Simulation summary

SCAN predicts that GeSi$_3$C$_3$Sn in P3m1, trigonal (remark: doubtful: it includes the strain energy of another functional's geometry) has a formation enthalpy of 0.33 eV/atom. DFT-PBE predicts that CaCo$_2$O$_4$ in C2/c, monoclinic (remark: not the ground state) has an avg. NN distance at the Co site (4 neighbors) of 1.854 Å. DFT (LDA) predicts that Sn$_2$GeSe$_6$ in P$\bar{3}$1m, trigonal has a Voigt–Reuss–Hill shear modulus of 20.55 GPa, an E$_{Hill}$ of 52.30 GPa, an elastic constant C$_{11}$ of 121.5 GPa, an elastic constant C$_{12}$ of 34.47 GPa and an elastic constant C$_{13}$ of 20.40 GPa. DFT-PBEsol gives Pb$_2$Si$_3$ in Cm, monoclinic a calculated band gap of 0.00 eV.